compound & space group & method & remark & enthalpy of formation [eV per atom] \\
\hline
CuGeP$_2$ & I-42d & DFT (LDA) & - & -0.07 \\
Sr$_2$HfS$_4$ & Pbam & rev-vdW-DF2 & doubtful: it includes the strain energy of another functional's geometry & -2.13 \\